DFT results

MACE-MPA-0 (machine-learned potential) gives RbSn2Sb3O12 (R-3) a lowest zone-center optical phonon frequency (negative if imaginary) of 23.01 cm^-1.
DFT-r2SCAN gives Ga3AlSb2As2 (Pmm2) (+3% biaxial strain in the (100) plane, other dimensions held) an energy difference ΔE with respect to the unstrained lattice of 20.43 meV per atom and a mean in-plane normal stress in the tension-positive convention of 4.045 GPa.
MACE-MPA-0+D3(BJ) (machine-learned potential) predicts that Hf2ZrSSe5 (P3m1, #156) has an atomic volume of 23.8 A^3/atom.
DFT-PBE gives VCo3N (Pm-3m, #221) (+0.5% biaxial strain in the (001) plane) a crystal density of 7.562 g/cc, an average nearest-neighbour interatomic distance of 2.032 Å, a shortest N nearest-neighbour distance of 1.869 Å, a distance from N to its farthest first-shell neighbor of 1.884 Å and an ε⊥ (normal to the (001) plane) of -0.319 %.
DFT-PBEsol predicts that a sheet of GeCrTe3 has a lattice constant a of 6.786 Å, an average nearest-neighbour interatomic distance of 2.584 Å and a z_max − z_min of the atomic positions of 3.402 Å.
DFT-r2SCAN predicts that barium monoferrite (BaFe2S4) (+2.4% biaxial strain in the (001) plane, other dimensions held) (remark: doubtful) has an average electron effective mass of 2.85 m₀.
DFT-PBE predicts that CuAlTe2 (I-42d) (+2.4% uniaxial strain along [110], other dimensions held) (remark: without LO-TO splitting) has a highest Γ-point phonon frequency of 297 cm^-1.
DFT-PBEsol predicts that HoRu2Sn2 (I4/mmm, #139) has a N(E) within ~0.2 eV of EF of 1.255 states/eV per atom, a spin polarisation in the vicinity of the Fermi level of -52.19 % and a maximum local spin moment of 3.558 μ_B.
DFT-PBEsol gives VTa (R-3m, #166) a N(E) within ~0.2 eV of EF of 1.790 states/eV per atom and a Fermi velocity averaged over the Fermi surface of 3.626 10⁵ m/s.
DFT-PBEsol gives Ru2CoNiAl4 (R-3m, #166) an enthalpy of formation of -0.66 eV atom⁻¹.
AM05 gives Sn2GeSeTe2 (P-3m1, #164) (-1.5% biaxial strain in the (10-10) plane) an atomic volume of 27.3 A^3/atom.
DFT-PBEsol predicts that Nb4C3N (Pm-3m, #221) has a lattice constant a of 4.431 Å, a crystal density of 8.048 g/cc and an average nearest-neighbour interatomic distance of 2.216 Å.